Simulation summary

Within RPBE on rescaled rev-vdW-DF2 geometries, Si-terminated MnP-type RhSi(011) with Mg substituted for one Rh atom 3.3 Å below the surface (indices refer to a cell with b < a < c) (remark: the same calculation in rev-vdW-DF2 missed its lab check on pure metals) is found to have a substitutional energy of Mg at the Rh site (μ_Mg and μ_Rh from the pure solids) of 1.73 eV.

the θ-CuAl2(001) slab with one Zn atom substituted at the Cu site 1.0 Å below its Al-terminated surface was studied in BEEF-vdW on rescaled rev-vdW-DF2 geometries (remark: the same calculation in rev-vdW-DF2 missed its lab check on pure metals), where its substitutional energy of Zn at the Cu site (μ_Zn and μ_Cu from the pure solids) equals 0.50 eV and its solute segregation energy (zero at the corresponding site 3.5 Å deep, negative where this site is more stable) equals -0.16 eV.

the Ir(111) slab with a single B-for-Ir substitution at 4.4 Å depth (B moves off-site on relaxation) was studied in BEEF-vdW on rescaled rev-vdW-DF2 geometries (remark: the same calculation in rev-vdW-DF2 missed its lab check on pure metals), where its B-on-Ir defect formation energy E_f (chemical potentials: gas-phase BH3 − 3/2 H2 for B, elemental solid for Ir) equals 0.78 eV.

Ru in place of one Ta atom in the top plane of the Ta(110) surface was studied in RPBE on rescaled rev-vdW-DF2 geometries (remark: the same calculation in rev-vdW-DF2 missed its lab check on pure metals), where its substitutional energy of Ru at the Ta site (μ_Ru and μ_Ta from the pure solids) equals -1.03 eV and its solute segregation energy (zero at the corresponding site 4.6 Å deep, negative where this site is more stable) equals 0.11 eV.